With r2SCAN-L, we obtain for CaBiS2Br in C2/m a computed minimum direct band gap of 2.308 eV. Calculations on the (010) surface of InGaSb$_{2}$ in Pmc2$_{1}$, No. 26 (7.7 Å slab) with HSE06 yield a computed minimum direct band gap of 1.202 eV. Experimentally, bulk Ga0.5In0.5Sb (alloy, F-43m) has a band gap of 0.34 eV. With mBEEF, we obtain for the (010) surface of scandium sesquiselenide in P2$_{1}$/m, No. 11 (3.8 Å slab) a computed minimum direct band gap of 2.222 eV. Experimentally, bulk Sc2Se3 (Fddd) has a band gap of 2.13 eV. With HSE06, we obtain for the (001) surface of Y$_{2}$OS$_{2}$ in P2$_{1}$/c, No. 14 (10.1 Å slab) a computed minimum direct band gap of 3.708 eV.